Relaxed structures from a DFT study of these cases:
- B on Si's site with added H near the interface of pseudomorphic Si0.75Ge0.25 on Si(001)
- B on Si's site near the interface of pseudomorphic Si0.75Ge0.25 on Si(001)

They can include metastable forms and reference structures, such as a clean host or a free molecule. Learned potentials proposed many of the starting structures, and made any amorphous part.

A periodic cell (BGe30Si209, net moment 1 μB), relaxed in r2SCAN:
240
Lattice="12.174 0 0 0 12.174 0 0 0 32.9198" pbc="T T T"
Si 7.916 0.602 0.7
Si 11.564 1.857 0.705
Si 3.038 3.036 0.723
Si 6.681 4.29 0.701
Ge 10.344 5.477 0.727
Si 1.83 6.69 0.721
Si 5.469 7.93 0.717
Ge 9.121 9.139 0.725
Ge 0.628 10.313 0.703
Si 4.268 11.57 0.727
Ge 0.011 0.031 2.104
Si 3.656 1.221 2.098
Ge 7.308 2.447 2.098
Si 10.966 3.636 2.123
Si 2.406 4.856 2.075
Si 6.105 6.114 2.068
Si 9.75 7.314 2.133
Si 1.231 8.487 2.124
Si 4.857 9.744 2.102
Si 8.474 10.983 2.105
Si 1.861 0.617 3.489
Si 5.47 1.802 3.48
Si 9.161 3.03 3.497
Si 0.604 4.28 3.478
Ge 4.25 5.502 3.454
Si 7.912 6.714 3.453
Si 11.581 7.899 3.493
Si 3.042 9.145 3.485
Si 6.671 10.358 3.479
Ge 10.31 11.571 3.518
Si 7.294 8.523 4.811
Si 6.087 0.009 4.864
Si 9.714 1.245 4.92
Ge 1.203 2.443 4.894
Ge 4.868 3.634 4.896
Ge 8.529 4.883 4.873
Si 0.004 6.084 4.877
Si 3.613 7.327 4.86
Si 10.977 9.713 4.855
Si 2.469 10.985 4.851
Si 1.826 6.688 6.245
Ge 5.482 7.887 6.227
Ge 9.136 9.084 6.224
Si 4.265 11.627 6.234
Si 7.884 0.637 6.258
Si 11.526 1.835 6.298
Si 3.031 3.056 6.304
Si 6.706 4.259 6.285
Si 10.381 5.47 6.271
Ge 0.629 10.367 6.252
Si 7.3 2.448 7.649
Si 2.43 4.886 7.646
Si 9.717 7.254 7.641
Si 1.225 8.501 7.62
Ge 4.881 9.791 7.626
Si 12.171 0.034 7.663
Si 3.665 1.246 7.657
Si 10.938 3.663 7.675
Si 6.078 6.06 7.655
Ge 8.525 10.966 7.654
Si 1.837 0.629 9.008
Si 5.485 1.885 9.029
Si 9.101 3.057 9.044
Si 0.612 4.269 9.016
Si 4.262 5.445 9.018
Si 7.907 6.655 9.005
Ge 11.558 7.918 9.017
Ge 3.035 9.123 9.048
Si 10.373 11.581 9.042
Si 6.701 10.328 9.05
Ge 6.114 0.032 10.393
Si 9.723 1.225 10.386
Si 1.256 2.458 10.376
Si 8.428 4.864 10.425
Si 0.024 6.08 10.401
Ge 7.267 8.467 10.448
Si 10.944 9.766 10.426
Si 2.382 10.984 10.391
Si 4.906 3.691 10.451
Ge 3.712 7.26 10.478
Ge 10.313 5.523 11.739
Si 7.937 0.665 11.801
Ge 11.591 1.804 11.754
Si 3.059 3.053 11.765
Si 1.82 6.659 11.797
Si 9.126 9.16 11.784
Si 0.607 10.335 11.775
Ge 4.238 11.538 11.777
Si 6.623 4.467 11.921
Si 5.568 7.658 11.96
Si 3.628 1.229 13.149
Si 7.306 2.529 13.115
Si 1.219 8.509 13.13
Ge 10.971 3.681 13.182
Si 2.52 4.882 13.167
B 6.09 6.069 13.162
Si 9.62 7.324 13.157
Ge 4.89 9.638 13.168
Si 8.509 10.987 13.153
Si 0.007 12.137 13.165
Si 4.476 5.541 14.364
Si 7.699 6.627 14.364
Si 1.836 0.569 14.511
Ge 5.493 1.837 14.523
Si 9.097 3.079 14.532
Si 0.69 4.268 14.51
Ge 11.515 7.925 14.496
Si 3.019 9.089 14.546
Si 6.718 10.341 14.545
Si 10.347 11.551 14.511
Si 8.472 4.925 15.844
Si 3.695 7.252 15.843
Si 7.3 8.466 15.839
Ge 9.716 1.224 15.898
Ge 1.235 2.422 15.906
Si 4.883 3.734 15.857
Ge 0.016 6.07 15.916
Si 10.936 9.762 15.911
Si 2.431 10.935 15.889
Si 6.082 12.149 15.907
Si 6.701 4.266 17.248
Si 10.3 5.468 17.246
Si 5.483 7.914 17.235
Si 9.109 9.098 17.233
Si 7.881 0.586 17.287
Si 11.56 1.825 17.295
Si 3.099 3.074 17.253
Si 1.891 6.688 17.258
Si 0.606 10.348 17.257
Si 4.253 11.552 17.256
Si 3.666 1.227 18.609
Si 7.295 2.439 18.622
Si 10.932 3.659 18.625
Si 2.444 4.867 18.635
Si 6.087 6.092 18.613
Si 9.737 7.299 18.618
Si 1.235 8.517 18.608
Si 4.868 9.729 18.617
Si 8.508 10.926 18.618
Si 12.172 12.167 18.634
Si 1.835 0.616 19.976
Si 5.481 1.823 19.991
Si 9.121 3.034 19.992
Si 0.602 4.263 19.978
Si 4.272 5.479 19.991
Si 7.912 6.693 19.983
Si 11.577 7.903 19.969
Si 3.048 9.13 19.986
Si 6.69 10.335 19.989
Si 10.34 11.546 19.98
Si 9.733 1.204 21.346
Si 1.211 2.436 21.342
Si 8.516 4.867 21.349
Si 0 6.086 21.347
Si 10.96 9.727 21.342
Si 2.439 10.962 21.344
Si 6.088 12.168 21.35
Si 4.869 3.651 21.353
Si 3.652 7.304 21.352
Si 7.302 8.514 21.354
Si 7.913 0.601 22.715
Si 11.563 1.82 22.706
Si 3.039 3.045 22.709
Si 6.696 4.257 22.717
Si 10.348 5.475 22.709
Si 1.826 6.695 22.712
Si 5.478 7.909 22.717
Si 9.134 9.123 22.711
Si 0.611 10.348 22.705
Si 4.262 11.565 22.713
Si 3.648 1.218 24.073
Si 7.304 2.429 24.077
Si 10.955 3.648 24.072
Si 2.432 4.869 24.076
Si 6.085 6.084 24.08
Si 9.739 7.299 24.076
Si 1.216 8.523 24.073
Si 4.869 9.739 24.077
Si 8.524 10.95 24.077
Si 12.172 12.172 24.073
Si 1.824 0.61 25.438
Si 5.476 1.824 25.438
Si 9.131 3.04 25.44
Si 0.606 4.26 25.439
Si 4.259 5.476 25.44
Si 7.914 6.692 25.441
Si 11.565 7.913 25.439
Si 3.043 9.132 25.438
Si 6.696 10.345 25.44
Si 10.349 11.564 25.441
Si 9.739 1.217 26.807
Si 1.216 2.436 26.804
Si 4.868 3.65 26.802
Si 8.519 4.865 26.805
Si 12.171 6.087 26.804
Si 3.65 7.305 26.8
Si 7.305 8.519 26.803
Si 10.956 9.739 26.805
Si 2.433 10.959 26.802
Si 6.084 12.172 26.802
Si 7.909 0.609 28.167
Si 11.567 1.83 28.171
Si 3.045 3.045 28.168
Si 6.692 4.258 28.169
Si 10.345 5.475 28.168
Si 1.826 6.698 28.166
Si 5.478 7.91 28.162
Si 9.13 9.133 28.169
Si 0.61 10.35 28.166
Si 4.258 11.567 28.168
Si 0.004 0.003 29.53
Si 3.651 1.221 29.535
Si 7.298 2.433 29.535
Si 10.956 3.655 29.539
Si 2.436 4.874 29.529
Si 6.078 6.085 29.529
Si 9.733 7.302 29.527
Si 1.219 8.525 29.531
Si 4.871 9.736 29.524
Si 8.519 10.961 29.533
Si 1.828 0.612 30.899
Si 5.474 1.829 30.907
Si 9.125 3.042 30.898
Si 0.616 4.267 30.897
Si 4.256 5.482 30.903
Si 7.902 6.699 30.889
Si 11.563 7.91 30.884
Si 3.053 9.128 30.894
Si 6.69 10.352 30.893
Si 10.351 11.575 30.89
Si 8.495 4.87 32.246
Si 10.952 9.739 32.23
Si 2.471 10.963 32.249
Si 6.085 0 32.268
Si 9.742 1.221 32.268
Si 1.219 2.441 32.264
Si 4.856 3.656 32.272
Si 0.018 6.1 32.255
Si 3.649 7.307 32.274
Si 7.274 8.519 32.25

A periodic cell (BGe30Si209, charge -1), relaxed in r2SCAN:
240
Lattice="12.174 0 0 0 12.174 0 0 0 32.9198" pbc="T T T"
Si 7.916 0.596 0.703
Si 11.564 1.851 0.708
Si 3.038 3.03 0.724
Si 6.681 4.284 0.703
Ge 10.344 5.471 0.73
Si 1.83 6.684 0.724
Si 5.47 7.924 0.719
Ge 9.122 9.133 0.728
Ge 0.629 10.308 0.706
Si 4.268 11.564 0.729
Ge 0.013 0.024 2.107
Si 3.658 1.214 2.1
Ge 7.309 2.44 2.1
Si 10.967 3.628 2.125
Si 2.407 4.848 2.078
Si 6.106 6.106 2.071
Si 9.751 7.307 2.136
Si 1.232 8.48 2.127
Si 4.858 9.738 2.104
Si 8.476 10.976 2.107
Si 1.861 0.61 3.492
Si 5.47 1.795 3.482
Si 9.161 3.024 3.5
Si 0.603 4.273 3.48
Ge 4.25 5.495 3.457
Si 7.911 6.707 3.456
Si 11.581 7.893 3.495
Si 3.043 9.138 3.489
Si 6.672 10.351 3.482
Ge 10.31 11.564 3.522
Si 7.296 8.514 4.812
Si 6.089 0.001 4.865
Si 9.715 1.237 4.922
Ge 1.204 2.435 4.897
Ge 4.87 3.625 4.898
Ge 8.53 4.875 4.875
Si 0.005 6.075 4.878
Si 3.615 7.318 4.862
Si 10.979 9.705 4.857
Si 2.471 10.977 4.854
Si 1.825 6.681 6.247
Ge 5.482 7.882 6.231
Ge 9.136 9.078 6.227
Si 4.266 11.62 6.237
Si 7.883 0.631 6.26
Si 11.525 1.829 6.302
Si 3.03 3.049 6.307
Si 6.705 4.253 6.288
Si 10.38 5.464 6.274
Ge 0.629 10.36 6.255
Si 7.301 2.439 7.649
Si 2.432 4.877 7.647
Si 9.72 7.246 7.643
Si 1.228 8.492 7.621
Ge 4.884 9.783 7.629
Si 0 0.026 7.665
Si 3.667 1.238 7.658
Si 10.939 3.655 7.676
Si 6.08 6.052 7.656
Ge 8.527 10.958 7.654
Si 1.837 0.626 9.011
Si 5.484 1.88 9.032
Si 9.099 3.052 9.046
Si 0.611 4.265 9.018
Si 4.26 5.441 9.021
Si 7.906 6.651 9.008
Ge 11.558 7.914 9.019
Ge 3.032 9.118 9.05
Si 10.373 11.577 9.044
Si 6.702 10.325 9.053
Ge 6.117 0.024 10.393
Si 9.725 1.219 10.385
Si 1.258 2.452 10.376
Si 8.43 4.856 10.424
Si 0.026 6.074 10.401
Ge 7.271 8.462 10.447
Si 10.947 9.76 10.426
Si 2.386 10.977 10.391
Si 4.907 3.684 10.45
Ge 3.715 7.253 10.477
Ge 10.309 5.522 11.739
Si 7.936 0.666 11.802
Ge 11.589 1.805 11.755
Si 3.056 3.053 11.766
Si 1.819 6.658 11.798
Si 9.125 9.16 11.785
Si 0.607 10.335 11.777
Ge 4.236 11.538 11.781
Si 6.621 4.465 11.922
Si 5.567 7.658 11.963
Si 3.629 1.226 13.147
Si 7.308 2.526 13.114
Si 1.223 8.506 13.128
Ge 10.972 3.678 13.18
Si 2.522 4.879 13.165
B 6.094 6.063 13.159
Si 9.623 7.321 13.155
Ge 4.895 9.634 13.168
Si 8.511 10.985 13.152
Si 0.009 12.134 13.163
Si 4.474 5.543 14.364
Si 7.697 6.631 14.364
Si 1.834 0.573 14.511
Ge 5.49 1.841 14.523
Si 9.095 3.084 14.532
Si 0.687 4.272 14.51
Ge 11.513 7.929 14.496
Si 3.018 9.093 14.547
Si 6.716 10.346 14.547
Si 10.346 11.555 14.511
Si 8.474 4.927 15.844
Si 3.697 7.254 15.841
Si 7.301 8.467 15.837
Ge 9.718 1.226 15.896
Ge 1.235 2.423 15.904
Si 4.884 3.735 15.856
Ge 0.019 6.072 15.914
Si 10.938 9.763 15.909
Si 2.432 10.936 15.888
Si 6.084 12.152 15.907
Si 6.699 4.272 17.248
Si 10.3 5.474 17.246
Si 5.481 7.92 17.235
Si 9.107 9.103 17.232
Si 7.879 0.593 17.288
Si 11.558 1.831 17.295
Si 3.096 3.079 17.253
Si 1.89 6.694 17.258
Si 0.604 10.354 17.257
Si 4.252 11.558 17.256
Si 3.666 1.231 18.608
Si 7.296 2.443 18.623
Si 10.933 3.663 18.625
Si 2.445 4.872 18.635
Si 6.088 6.097 18.613
Si 9.738 7.303 18.618
Si 1.238 8.521 18.608
Si 4.869 9.733 18.617
Si 8.509 10.93 18.617
Si -0.001 12.172 18.634
Si 1.834 0.621 19.977
Si 5.479 1.828 19.991
Si 9.12 3.039 19.992
Si 0.601 4.269 19.978
Si 4.271 5.484 19.991
Si 7.911 6.699 19.984
Si 11.576 7.908 19.969
Si 3.047 9.136 19.987
Si 6.689 10.34 19.989
Si 10.339 11.551 19.98
Si 9.734 1.208 21.346
Si 1.212 2.441 21.343
Si 0.001 6.09 21.348
Si 10.961 9.731 21.342
Si 2.44 10.966 21.345
Si 4.87 3.655 21.354
Si 8.517 4.871 21.35
Si 3.653 7.308 21.352
Si 7.303 8.519 21.355
Si 6.088 12.172 21.35
Si 7.913 0.604 22.715
Si 11.562 1.823 22.707
Si 3.038 3.048 22.71
Si 6.695 4.26 22.718
Si 10.347 5.479 22.71
Si 1.826 6.698 22.713
Si 5.477 7.913 22.718
Si 9.134 9.127 22.711
Si 0.61 10.351 22.706
Si 4.262 11.568 22.714
Si -0.001 0 24.075
Si 3.649 1.221 24.075
Si 7.305 2.432 24.078
Si 10.955 3.65 24.073
Si 2.432 4.872 24.077
Si 6.086 6.086 24.081
Si 9.74 7.302 24.077
Si 1.217 8.526 24.075
Si 4.87 9.741 24.078
Si 8.525 10.953 24.078
Si 1.824 0.611 25.439
Si 5.476 1.825 25.439
Si 9.131 3.041 25.441
Si 0.606 4.261 25.439
Si 4.259 5.477 25.441
Si 7.914 6.693 25.442
Si 11.565 7.914 25.44
Si 3.043 9.133 25.439
Si 6.697 10.346 25.441
Si 10.349 11.566 25.443
Si 9.74 1.218 26.809
Si 1.217 2.437 26.805
Si 4.869 3.65 26.804
Si 8.52 4.865 26.806
Si 12.172 6.087 26.805
Si 3.65 7.305 26.802
Si 7.306 8.52 26.805
Si 10.957 9.739 26.806
Si 2.434 10.959 26.803
Si 6.085 12.173 26.804
Si 7.909 0.608 28.169
Si 11.567 1.829 28.172
Si 3.045 3.044 28.169
Si 6.692 4.256 28.17
Si 10.345 5.474 28.169
Si 1.826 6.697 28.167
Si 5.478 7.909 28.163
Si 9.13 9.131 28.17
Si 0.611 10.348 28.168
Si 4.259 11.565 28.17
Si 0.005 0 29.532
Si 3.652 1.219 29.537
Si 7.299 2.43 29.537
Si 10.957 3.653 29.541
Si 2.437 4.872 29.531
Si 6.079 6.083 29.531
Si 9.734 7.3 29.529
Si 1.22 8.523 29.532
Si 4.872 9.734 29.526
Si 8.52 10.959 29.535
Si 1.828 0.608 30.901
Si 5.475 1.825 30.908
Si 9.125 3.038 30.899
Si 0.616 4.263 30.899
Si 4.256 5.478 30.905
Si 7.903 6.695 30.891
Si 11.563 7.906 30.886
Si 3.053 9.124 30.896
Si 6.691 10.348 30.895
Si 10.351 11.571 30.893
Si 8.496 4.865 32.249
Si 10.953 9.734 32.232
Si 9.743 1.216 32.27
Si 1.22 2.435 32.266
Si 4.857 3.651 32.274
Si 0.019 6.096 32.258
Si 3.65 7.303 32.276
Si 7.276 8.514 32.253
Si 2.472 10.959 32.251
Si 6.086 12.169 32.27

A periodic cell (BGe30Si209, charge -1), relaxed in HSE06:
240
Lattice="12.174 0 0 0 12.174 0 0 0 32.9198" pbc="T T T"
Si 7.915 0.598 0.695
Si 11.564 1.855 0.701
Si 3.037 3.032 0.719
Si 6.679 4.288 0.696
Ge 10.343 5.473 0.724
Si 1.83 6.686 0.717
Si 5.468 7.928 0.713
Ge 9.12 9.136 0.722
Ge 0.629 10.308 0.699
Si 4.269 11.567 0.724
Ge 0.013 0.026 2.102
Si 3.658 1.216 2.094
Ge 7.309 2.443 2.094
Si 10.968 3.63 2.12
Si 2.405 4.85 2.071
Si 6.106 6.111 2.063
Si 9.752 7.31 2.132
Si 1.233 8.48 2.123
Si 4.857 9.74 2.098
Si 8.472 10.98 2.102
Si 7.91 6.71 3.449
Si 1.863 0.614 3.487
Si 5.468 1.796 3.477
Si 9.162 3.026 3.496
Si 0.603 4.276 3.475
Ge 4.248 5.498 3.451
Si 11.582 7.894 3.492
Si 3.042 9.141 3.484
Si 6.669 10.354 3.477
Ge 10.307 11.567 3.519
Si 7.295 8.516 4.805
Si 2.473 10.981 4.849
Si 6.088 0.004 4.86
Si 9.713 1.241 4.922
Ge 1.203 2.438 4.895
Ge 4.868 3.627 4.896
Ge 8.531 4.879 4.872
Si 0.005 6.077 4.875
Si 3.612 7.322 4.858
Si 10.98 9.706 4.853
Si 1.825 6.683 6.244
Ge 5.481 7.883 6.228
Ge 9.135 9.077 6.223
Si 4.266 11.627 6.233
Si 7.881 0.634 6.257
Si 11.522 1.832 6.303
Si 3.028 3.052 6.308
Si 6.705 4.255 6.288
Si 10.382 5.465 6.273
Ge 0.63 10.364 6.252
Si 7.3 2.441 7.648
Si 2.43 4.881 7.646
Si 9.718 7.245 7.642
Si 1.227 8.493 7.618
Ge 4.883 9.788 7.626
Si 0 0.03 7.665
Si 3.667 1.242 7.657
Si 10.938 3.657 7.677
Si 6.079 6.051 7.656
Ge 8.529 10.96 7.652
Si 1.837 0.63 9.01
Si 5.484 1.884 9.031
Si 9.097 3.053 9.046
Si 0.611 4.267 9.018
Si 4.258 5.441 9.021
Si 7.904 6.649 9.007
Ge 11.557 7.916 9.02
Si 10.374 11.579 9.046
Ge 3.032 9.12 9.05
Si 6.703 10.327 9.053
Ge 6.117 0.029 10.394
Si 9.725 1.221 10.385
Si 1.26 2.455 10.375
Si 8.426 4.856 10.424
Si 0.026 6.075 10.402
Ge 7.27 8.461 10.449
Si 10.946 9.763 10.429
Si 2.381 10.981 10.39
Si 4.907 3.687 10.452
Ge 3.716 7.254 10.48
Ge 10.306 5.526 11.739
Si 7.938 0.669 11.805
Ge 11.591 1.805 11.756
Si 3.057 3.055 11.767
Si 1.818 6.657 11.801
Si 9.124 9.165 11.788
Si 0.607 10.335 11.779
Ge 4.234 11.539 11.782
Si 6.619 4.468 11.924
Si 5.568 7.656 11.967
Si 3.627 1.228 13.149
Si 7.308 2.53 13.115
Si 1.223 8.507 13.13
Ge 10.972 3.68 13.183
Si 2.524 4.88 13.167
B 6.095 6.062 13.163
Si 9.618 7.325 13.157
Ge 4.895 9.633 13.172
Si 8.511 10.988 13.155
Si 0.01 12.133 13.166
Si 4.476 5.545 14.366
Si 7.693 6.631 14.366
Si 1.834 0.572 14.514
Ge 5.491 1.842 14.526
Si 9.093 3.087 14.536
Si 0.69 4.273 14.512
Ge 11.512 7.931 14.498
Si 10.346 11.555 14.514
Si 3.016 9.092 14.551
Si 6.718 10.347 14.551
Si 8.472 4.93 15.846
Si 3.698 7.254 15.844
Si 7.301 8.467 15.839
Ge 9.716 1.227 15.899
Ge 1.236 2.422 15.909
Si 4.885 3.739 15.86
Ge 0.019 6.073 15.919
Si 10.937 9.766 15.914
Si 2.431 10.935 15.891
Si 6.084 12.151 15.912
Si 10.297 5.473 17.25
Si 5.481 7.921 17.237
Si 9.107 9.103 17.235
Si 7.877 0.592 17.293
Si 11.557 1.831 17.3
Si 3.098 3.081 17.258
Si 6.7 4.274 17.252
Si 1.893 6.694 17.263
Si 0.604 10.355 17.261
Si 4.251 11.557 17.259
Si 3.667 1.231 18.611
Si 7.295 2.445 18.626
Si 10.931 3.664 18.629
Si 2.446 4.872 18.639
Si 6.087 6.098 18.615
Si 9.738 7.303 18.621
Si 1.238 8.522 18.611
Si 4.868 9.733 18.619
Si 8.508 10.929 18.62
Si -0.001 12.172 18.638
Si 1.835 0.622 19.979
Si 5.479 1.829 19.994
Si 9.119 3.04 19.995
Si 0.6 4.27 19.98
Si 4.271 5.485 19.994
Si 7.91 6.699 19.986
Si 11.576 7.909 19.971
Si 3.047 9.137 19.989
Si 6.688 10.34 19.992
Si 10.339 11.551 19.982
Si 9.733 1.208 21.347
Si 1.212 2.441 21.343
Si 0.001 6.091 21.349
Si 10.961 9.731 21.343
Si 2.44 10.967 21.346
Si 6.088 -0.001 21.351
Si 4.87 3.656 21.355
Si 8.516 4.872 21.351
Si 3.653 7.309 21.354
Si 7.302 8.519 21.356
Si 7.912 0.604 22.716
Si 11.562 1.824 22.706
Si 3.038 3.049 22.71
Si 6.695 4.261 22.718
Si 10.347 5.479 22.71
Si 1.826 6.699 22.713
Si 5.477 7.914 22.719
Si 9.134 9.127 22.712
Si 0.611 10.352 22.706
Si 4.262 11.569 22.714
Si 12.173 0.001 24.073
Si 3.649 1.222 24.073
Si 7.305 2.433 24.077
Si 10.955 3.651 24.072
Si 2.432 4.873 24.076
Si 6.085 6.087 24.08
Si 9.739 7.303 24.077
Si 1.217 8.527 24.074
Si 4.87 9.742 24.077
Si 8.524 10.954 24.078
Si 1.824 0.612 25.437
Si 5.476 1.826 25.437
Si 9.131 3.042 25.439
Si 0.606 4.262 25.438
Si 4.258 5.478 25.439
Si 7.914 6.694 25.44
Si 11.565 7.915 25.438
Si 3.043 9.134 25.438
Si 6.696 10.347 25.44
Si 10.349 11.567 25.441
Si 6.084 0 26.801
Si 9.74 1.219 26.806
Si 1.217 2.438 26.802
Si 4.868 3.651 26.801
Si 8.519 4.866 26.803
Si 12.172 6.088 26.802
Si 3.65 7.306 26.799
Si 7.306 8.521 26.802
Si 10.957 9.74 26.803
Si 2.434 10.961 26.8
Si 7.909 0.609 28.165
Si 11.567 1.831 28.169
Si 3.045 3.045 28.165
Si 6.692 4.258 28.166
Si 10.345 5.475 28.165
Si 1.826 6.699 28.163
Si 5.478 7.91 28.159
Si 9.13 9.133 28.167
Si 0.611 10.35 28.164
Si 4.258 11.567 28.166
Si 0.005 0.002 29.527
Si 3.652 1.221 29.532
Si 7.298 2.432 29.532
Si 10.956 3.654 29.537
Si 2.436 4.874 29.526
Si 6.078 6.084 29.526
Si 9.733 7.301 29.524
Si 1.22 8.525 29.527
Si 4.872 9.736 29.52
Si 8.52 10.961 29.53
Si 1.828 0.61 30.895
Si 5.474 1.827 30.904
Si 9.124 3.039 30.894
Si 0.616 4.266 30.893
Si 4.255 5.48 30.9
Si 7.901 6.697 30.884
Si 11.563 7.908 30.879
Si 3.054 9.126 30.89
Si 6.69 10.35 30.889
Si 10.351 11.574 30.886
Si 8.494 4.867 32.241
Si 7.273 8.516 32.245
Si 10.953 9.736 32.224
Si 2.474 10.961 32.244
Si 9.743 1.219 32.264
Si 1.22 2.438 32.259
Si 4.856 3.654 32.268
Si 0.019 6.098 32.251
Si 3.649 7.305 32.271
Si 6.086 12.171 32.264
